First-principles data

transition-state theory on optB88-vdW//r2SCAN+rVV10 run on bare Mo(110), reaction Mo(CO)6 → Mo(CO)5* + CO* at a full inhibitor layer of N,N-dimethylaniline (bound by PhNMe2 → C8H10N* + ½ H2; 2.0 per nm²), less one molecule per cell,, 1.54 nm² cell, gas at 10 Pa (remark: not checked against measurements; an unconfirmed saddle; with estimated vibrations) finished: Arrhenius activation energy of the reaction from the adsorbed state (250 °C) = 0.36 eV, log10 of the rate constant of the reaction from the adsorbed state in s⁻¹ (250 °C) = 9.7, log10 of the reverse rate constant in s⁻¹ (250 °C) = 7.4, log10 of the forward rate per site in s⁻¹, ignoring the reverse reaction (250 °C) = 4.2